Calculated properties

[PBEsol] Ti5Ta3N4 (titanium tantalum nitride) in P4mm, W substitutional on Ti (W_{Ti}) (site 1 of 5), 1 out of 20: substitution energy = 0.19 eV